Simulation summary

rocksalt scandium(III) nitride (#225); DFT (PBE); DOS near EF (about ±0.2 eV): 0.022 states/eV per atom; VRH shear modulus G: 156.1 GPa; Young's modulus (Voigt–Reuss–Hill average): 371.6 GPa; C11: 389.9 GPa; C12: 105.1 GPa; C44: 165.9 GPa